Calculated properties

Task: estimate the r²SCAN result for the (111) surface of LaPd3O4 (space group Pm-3n).
Answer: work function 3.7 eV

Q: What does r2SCAN+rVV10 give for a (0 0 1) slab of zirconium tin fluoride ZrSn2F8 (space group No. 12)?
A: The surface energy is 0.1 J/m².

Task: estimate the r2SCAN+rVV10 result for an Ag2ZnSiSe3S(1 1 -2) slab (space group No. 8) (remark: about 0.9 eV more on a face of like energy).
Answer: semilocal electron affinity 4.27 eV and semilocal ionisation energy 5.32 eV

Task: estimate the the study of a defect (r2SCAN, against HSE06's band edges) result for Co on Te's site in V2Te2O9 (space group Fdd2).
Answer: defect's formation energy in mid-gap, under the growth that favours it 2.85 eV

Q: What does QSGW with the vertex give for the Na-Li-La-Bi compound NaLi2LaBi2 (space group No. 164)?
A: The band gap by QSGW with the vertex is 0.47 eV and the least direct gap by QSGW with the vertex is 1.30 eV.

Task: estimate the r2SCAN+rVV10 result for a (2 1 1) slab of barium niobium oxide Ba4Nb6O19 (space group No. 197) (remark: from the mean of two faces 1.6 eV apart; the crystal distorts in a learned potential).
Answer: semilocal electron affinity 4.68 eV and semilocal ionisation energy 6.36 eV

Q: What does r2SCAN+rVV10 give for Sc2Se2S (space group Fddd)?
A: The shear modulus is 39 GPa and the Young's modulus is 95 GPa.

Q: What does r²SCAN give for the (010) surface of Ga16MoSi15O48 (space group P312)?
A: The surface energy is 1.2 J/m².

Q: What does r²SCAN give for the nickel gallium silicide NiGaSi (space group No. 216)?
A: The shear modulus is 52 GPa and the Young's modulus is 139 GPa.

Q: What does r2SCAN+rVV10 give for ScTeSe (space group P-1)?
A: The mean surface energy of the equilibrium shape is 0.40 J/m², the share of the equilibrium shape on its main form of face is 35 %, the flatness of the equilibrium shape is 1.509, the elongation of the equilibrium shape is 1.41, the sphericity of the equilibrium shape is 0.85 and the formation energy of a 5 nm particle is -1.313 eV per atom.

Task: estimate the r²SCAN result for a PrGeSi(0 1 5) slab (space group No. 74).
Answer: surface energy 0.6 J/m²

Q: What does r²SCAN give for the Ni-In compound NiIn2 (space group No. 139)?
A: The density is 8.20 g/cm³, the energy above competing phases is 2 meV/atom, the cohesive energy is 3.34 eV/atom and the states at Fermi level is 0.41 per eV per atom.

Task: estimate the G0W0 with spin-orbit coupling result for Mg5SeS4 (space group No. 139).
Answer: theoretical band gap 4.4 eV

Task: estimate the r²SCAN result for the Nb-Ni compound NbNi31 (space group No. 139).
Answer: largest atomic moment 0.90 μB, magnetisation 0.71 T, size of the spin polarisation at Fermi level 71 % and lead of parallel spins over the best other order 23 meV per magnetic atom

Task: estimate the r2SCAN+rVV10, with faces that PET-OMat relaxed and DFT didn't result for the protactinium antimonide Pa3Sb4 (space group No. 220) (face: (1 0 0)).
Answer: formation energy of a 5 nm particle, from slabs that a learned potential alone relaxed -0.461 eV per atom

Task: estimate the r²SCAN result for the silver rhodium sulfide AgRhS2 (space group No. 11).
Answer: formation energy -0.5 eV per atom

Q: What does PBEsol give for the (312) surface of CuAl7Ti8N16 (space group P-1)?
A: The surface energy is 1.4 J/m².

Q: What does r2SCAN+U with independent particles and HSE06's gap, at 589 nm give for Cu2NiSiO5 (space group No. 12) (gap: HSE06, wavelength: 589, thickness: 500)?
A: The refractive index at 589 nm, if that lies below the direct gap is 1.96 and the birefringence at 589 nm, if that lies below the direct gap is 0.065.

Task: estimate the r²SCAN result for TlBO3 (space group No. 167).
Answer: net magnetic moment 0.0 μB per atom

Q: What does r²SCAN give for the (110) surface of YCuSi2 (space group Cmcm)?
A: The surface energy is 1.3 J/m².

Q: What does r2SCAN+rVV10 give for a (1 1 -1) slab of indium iridium oxide InIrO4 (space group No. 13)?
A: The surface energy is 1.3 J/m².

Q: What does r²SCAN give for a (2 0 1) slab of strontium manganese nitride Sr8Mn3N8 (space group No. 12)?
A: The work function is 1.9 eV.

Q: What does the study of doping limits (r2SCAN+rVV10, against HSE06's band edges) give for the copper magnesium tin telluride Cu2MgSnTe4 (space group No. 121)?
A: The n-type doping limit below the conduction-band bottom is 0.504 eV and the p-type doping limit above the valence-band top is -0.02 eV.

Q: What does r²SCAN give for the cerium chromium boride CeCr2B6 (space group No. 71)?
A: The density is 6.19 g/cm³, the energy above competing phases is -25 meV/atom, the cohesive energy is 5.93 eV/atom and the states at Fermi level is 0.32 per eV per atom.